Calculated properties

Calculations on YPt5 in P6/mmm with PBEsol yield a cell volume per atom of 17.7 Å³ per atom.

Calculations on LiH2N in Fddd with r2SCAN yield a mean electronic dielectric constant ε_∞ of 2.594 and a long-wavelength refractive index n_∞ averaged over polarisation directions of 1.611.

Calculations on Ta2VC3 in I4/mmm with TPSS (remark: doubtful: it includes the strain energy of another functional's geometry) yield a formation energy from the elements of -0.63 eV atom⁻¹.

Calculations on a two-dimensional (2D) nanosheet of BiSbTeSe2 with SCAN (remark: doubtful) yield an ionisation energy of 5.81 eV.